Cu2NCl in P-6m2; rev-vdW-DF2; cell volume per atom 15.8 Å³/atom
V<sub>2</sub>Ta<sub>3</sub>Si<sub>4</sub> in P2<sub>1</sub>/c; LDA; DOS near E<sub>F</sub> (about ±0.4 eV) 0.666 states/eV per atom
Ba<sub>2</sub>IrCuAl<sub>4</sub> in Amm2; r2SCAN; formation enthalpy -0.50 eV per atom
Li<sub>3</sub>BrI<sub>2</sub> in Imm2; PBEsol; bulk modulus B 18 GPa
Nb2PtPd3 in Pmm2, +1.5% biaxial strain in the (100) plane, other dimensions held; r2SCAN; average nearest-neighbour interatomic distance 2.818 Å; d<sub>min</sub>(Pt–first shell) 2.814 Å; maximum distance from Pt to its first-shell neighbors 2.876 Å
NbSn<sub>3</sub>S<sub>2</sub>Se<sub>6</sub> in P2/m, under uniaxial strain of -1% in the [001] direction; rev-vdW-DF2; DOS near E<sub>F</sub> (about ±0.4 eV) 0.296 states/eV per atom; E<sub>strained</sub> − E<sub>unstrained</sub> 0.760 meV per atom; uniaxial stress (tension positive) -0.917 GPa
Zr<sub>2</sub>TiCo<sub>3</sub>Cu<sub>6</sub> in Cmmm; HSE06 (remark: doubtful: it includes the strain energy of another functional's geometry); formation enthalpy 0.03 eV per atom
Ir<sub>2</sub>Ga<sub>5</sub> in C2/c, under uniaxial strain of -3% in the [010] direction; r2SCAN; calculated bandgap energy 0.00 eV
C<sub>13</sub>H<sub>12</sub>N<sub>2</sub>O<sub>2</sub> in P-1, under an applied pressure of 3 GPa; r²SCAN+D3(BJ) (remark: without LO-TO splitting); highest optical phonon frequency at Γ 3242 1/cm
ZrIr<sub>2</sub>SiGe in I4mm; r2SCAN; cell volume per atom 16.1 Å³/atom
FePdSe<sub>4</sub> in P-1; PBEsol; cell volume per atom 17.3 Å³/atom
CrPt<sub>3</sub> in I4/mmm, +−+− spin arrangement; AM05; magnetization M 0.00 μ_B/atom [lab value: CrPt3 (Cu3Au type, Pm-3m): saturation moment per atom 0.545 μB (0 K, ordered state)]
FeRh2Al in P4/mmm; r²SCAN+rVV10; formation enthalpy -0.69 eV per atom
RbPbP in P63mc, on the lattice of RbPbAs; Hartree-Fock; calculated bandgap energy 4.55 eV
Pb<sub>3</sub>SnCd<sub>2</sub>Te<sub>6</sub> in P-3m1, P-3m1 ordered phase, 0% dissimilar pairs; HSE06; calculated bandgap energy 0.29 eV
BaSrTiS<sub>4</sub> in I4mm; r2SCAN; formation enthalpy -2.04 eV per atom
VSn<sub>2</sub>PtS<sub>8</sub> in P-3m1, AFM stacking of FM (10-10) layers; r²SCAN+rVV10; magnetization M 0.00 μ_B/atom
Lu2SeO5 in Aem2, on the lattice of Bi2SeO5; HSE06+D3(BJ); calculated bandgap energy 5.49 eV
cubic double perovskite Sr<sub>2</sub>AlTaO<sub>6</sub>, biaxially strained by +1.5% in the (110) plane, cell otherwise fixed; HSE06; strong-absorption onset (α = 10 μm⁻¹) 5.440 eV; optical reflectivity at a wavelength of 589 nm 11.61 %; real refractive index (589 nm) 2.034; optical extinction coefficient at a wavelength of 589 nm 0.000; real refractive index (193 nm) 2.002; optical extinction coefficient at a wavelength of 193 nm 1.546
anti-CdI2-type Ta<sub>2</sub>C; PBEsol; bulk modulus B 272 GPa
Ca3IrO6 in Fm-3m; r2SCAN (remark: doubtful: a missing or small moment may come from starting with too little spin, or none); largest atomic spin magnetic moment 0.001 μB
BaLa<sub>2</sub>CaS<sub>5</sub> in I4/mcm; PET-OMat-S (machine-learned potential); cell volume per atom 26.9 Å³/atom
AgInGa<sub>5</sub> in P4/mmm; PBEsol; lowest zone-centre optic mode frequency (negative when imaginary) 31.15 1/cm
CaAg2S2 in P-3m1, at 5 GPa; r2SCAN; direction-averaged hole mass m<sub>h</sub> (harmonic mean) 0.490 m₀; median optical transition energy 5.820 eV